Simulation summary

Q: What does harmonic transition-state theory on RPBE//rev-vdW-DF2 give for the bond-breaking step Mo(PF3)4* → Mo(PF3)3* + PF3* on the Mo/Si-terminated (110) slab of tetragonal MoSi2 (remark: an earlier saddle may be higher; no saddle was found on the path)?
A: The 200 °C forward rate constant, log10(k/s⁻¹) is 9.2, the 300 °C forward rate constant, log10(k/s⁻¹) is 10.1 and the 400 °C forward rate constant, log10(k/s⁻¹) is 10.7.

Q: What does LAK on r2SCAN geometries give for an O atom (neighbours Zn at 1.99 Å (which has 5 O), Zn at 2.05 Å (4 O), In at 2.06 Å (4 O), Zn at 2.07 Å (5 O); 2.98 Å from the defect) at an O vacancy holding one H (charge +1; as H on metal; the missing O was bonded to 2 In and 2 Zn; nearest metals Zn at 1.9 Å, In at 2.3 Å, Zn at 2.6 Å, In at 2.7 Å and Zn at 3.1 Å) in a-InZnO (In:Zn = 1:2) (remark: such values missed their lab check; a learned potential made the glass)?
A: The ¹⁷O quadrupole coupling C_Q (eQV_zz/h) is -3.31 MHz and the quadrupolar asymmetry is 0.45.

Q: What does HSE06-D3(BJ)//r2SCAN+rVV10 give for the reaction N-H* + AlH3(NMe3) → N-AlH2(NMe3)* + H2 (first ligand exchange) on (10-10)-oriented AlN functionalized with a single NH2 at every surface Al site and a single H at every surface N site (0.93 nm² cell) (remark: not checked against measurements; other bonds change too)?
A: The ΔE_rxn (separated reactants → separated products) is -1.89 eV, the reaction energy ΔEr before product desorption, referenced to the separated reactants is -1.96 eV and the E_des of the gas-phase product is 0.08 eV.

Task: estimate the B3LYP-D4/C-PCM result for the aqueous cleavage of the Si-N bond of Si(OH)3-NHSiH3 (a cluster model of silicon nitride) by acid hydrolysis with H3O⁺ (1 further explicit water, etchant at 1 mol/L, associative path) (remark: this method missed its lab check; with so few waters the barrier may be far off; ωB97M-V's Si-N barriers are far below those from measured etch rates).
Answer: Gibbs free energy increase at 25 °C between the two points that define the ωB97M-V barrier 33.2 kJ mol⁻¹

Task: estimate the DFT (r2SCAN) result for H_i near the a-Al2O3/a-SiO2 interface (1.5 Å into the amorphous Al2O3 from interface 1, bonded to 1 O at charge +1, bonded to 2 Al at charge -1, Fermi level at the VBM of amorphous Al2O3, against H2 molecules) (remark: one site in one model; the H stays a proton, with its electrons on the stack's own atoms; not checked against measurements).
Answer: defect formation energy in charge state 0 2.19 eV

Task: estimate the ωB97X-D3(BJ) result for the Ta(NH2)3I2···NH3 precursor complex on the gas-phase protolysis pathway to Ta(NH2)4I + HI (singlet).
Answer: r_H–I (bond formed during the reaction) 2.91 Å and hydrogen-iodine bond order from Mayer analysis for the bond that the reaction forms 0.00

Task: estimate the DFT (r2SCAN) result for the N_Ge-As_Ge complex in diamond-cubic Ge in No. 227 (at the measured lattice, charge 0, C3v symmetry, atom: the defect's N, with 3 Ge as neighbours).
Answer: single-atom spring constant k_max along the stiffest direction with all other atoms clamped 15.7 eV/Å², intermediate principal value of the onsite force-constant tensor Φii (all other atoms clamped) 15.6 eV/Å² and minimum principal value of the onsite force-constant tensor Φii (all other atoms clamped) 2.74 eV/Å²

Q: What does B2GP-PLYP-D3(BJ)//ωB97X-D3(BJ) give for the gas-phase dissociative ionization e⁻ + CoCp(NMe3) → Co(NMe3)⁺ + Cp + 2 e⁻ (remark: not checked against measurements)?
A: The thermochemical threshold at 0 K is 9.26 eV.